{"compound": "VS₂ (vanadium disulfide)", "space_group": "P6₃/mmc, #194", "system": "sheet, 2 layers", "method": "DFT (LDA)", "DOS near E_F (about ±0.2 eV) [states/eV per atom]": 0.956, "maximum site-projected spin moment [Bohr magnetons]": 0.004}
{"compound": "Hg", "system": "(001) film, about 8 Å thick, with Li for the outermost Hg", "method": "WC", "DOS near E_F (about ±0.2 eV) [states/eV per atom]": 0.506}